Computed values

Task: estimate the DFT-r2SCAN result for normal spinel magnesium aluminum oxide (remark: doubtful: it includes the strain energy of another functional's geometry).
Answer: relative total energy (Imma phase taken as zero) -37.62 meV atom⁻¹

Q: What does r²SCAN+rVV10 give for Cd2SnO4 in Pbam (remark: doubtful: it includes the strain energy of another functional's geometry)?
A: The relative total energy (Imma phase taken as zero) is -43.45 meV atom⁻¹.